DFT results

crystal; symmetry; system; theory; remark; result; lab value
Na₄CuAgCl₆; #65; -; mTASK; -; electron band mass 0.52 mₑ; -
BaTiO3; C2221; -; AM05; -; "calculated largest energy gap near the Fermi level 2.088 eV; calculated energy separation between the highest filled and lowest empty states 2.088 eV"; BaTiO3 (tetragonal, P4mm): band gap = 3.3 eV
Ti2TaAl9; Fmmm; neutral Ti vacancy, 36-atom cell, from the pure elements; r2SCAN meta-GGA; -; energy of formation 2.53 eV; -
Na5HCl3F; Cm; -; SevenNet-0+D3(BJ) (machine-learned potential); -; "shear modulus (VRH average) 15.35 GPa; modulus of elasticity (Hill average) 38.72 GPa; highest Gamma-point phonon wavenumber of the calculated cell 694.8 cm^-1; mixing enthalpy with respect to C2/m Na₅HF₄ and C2/m Na₅HCl₄ 33.48 meV per atom; polycrystalline Poisson's ratio ν (Hill average) 0.261; speed of sound (longitudinal, polycrystalline) 4.700 km/s"; -
Y₂Pd₂Cu₃; #12; (110)-oriented surface, 7.7 Å thick; r2SCAN meta-GGA; -; DOS within ~0.2 eV of E_F 0.537 states/eV per atom; -
VSe₂; #187; sheet, 2-layer; r²SCAN+D3(BJ); -; CBM depth below vacuum 5.27 eV; -
HfTi3Mo2C4N2; C2; -; r2SCAN meta-GGA; -; atomic volume 10.4 Å3/atom; -
NiB4O7; Cmcm; -; HSE06 hybrid DFT; -; "calculated energy separation between the highest filled and lowest empty states 4.803 eV; largest on-site spin moment 1.758 Bohr magnetons"; -
La3In3Sc2O12; R3; -; DFT (PBEsol); doubtful; direction-averaged hole mass m_h (harmonic mean) 5.030 mₑ; -
β1-Ni₃Si; -; Na atom occupying a Si lattice site, sublattice concentration 1/8; DFT (PBEsol); doubtful; net magnetic moment of the simulation cell (spin only) 0.679 Bohr magnetons; -
ZnHg2SSe2; Cmc21; -; PET-MAD-S 1.6+D3(BJ) (machine-learned potential); -; enthalpy of formation -0.48 eV per atom; -
BaMnP2Se8; P-3; -; HSE06 hybrid DFT; doubtful: the gap is so narrow that the bands may be crossed or inverted; calculated bandgap 0.12 eV; -
SrCuCo₂F₈; #65; -; TM; -; magnetic moment per atom 0.58 Bohr magnetons per atom; -
GaBN2; P3m1; -; HSE06 hybrid DFT; -; calculated bandgap 4.91 eV; -
Mg₅HfAg₄; #123; (110)-oriented surface, 8.9 Å thick; r²SCAN+SOC; -; work function φ 3.91 eV; -
Sc2AgGa; P4/mmm; -; r2SCAN meta-GGA; -; "DOS within ~0.2 eV of E_F 0.608 states/eV per atom; average electron speed at the Fermi level 3.907 10⁵ m/s"; -
Rb₂KAs; #194; -; r2SCAN meta-GGA; -; calculated bandgap 0.32 eV; -
LiMoOsAl; #216; (110)-oriented surface, 6.4 Å thick; HSE06 hybrid DFT; doubtful: it includes the strain energy of another functional's geometry; surface energy σ 2.65 J/m2; -
Nb₆WCN₆; #156; -; PET-OMat-S (machine-learned potential); -; bulk modulus B 321 GPa; -
AgCu₂Al; #99; (110)-oriented surface, 10.9 Å thick; HSE06 hybrid DFT; -; work function φ 4.62 eV; -
MgGa₂SiN₄; #121; Ge atom occupying a Ga lattice site, sublattice concentration 1/10; r2SCAN meta-GGA; -; substitution energy 2.99 eV; -
Mo4GaGeC2; P-6m2; (11-20) surface, 7.7 Å film; HSE06 hybrid DFT; doubtful: it includes the strain energy of another functional's geometry; surface energy σ 2.27 J/m2; -
V₆Mo; #148; -; MACE-MPA-0 (machine-learned potential); -; frequency of the lowest Γ-point optical mode (negative values denote imaginary frequencies) 157.6 cm^-1; -
Rh5Pt3; P4/mmm; (110) surface, 7.7 Å film; DFT (PBEsol); -; calculated bandgap 0.00 eV; -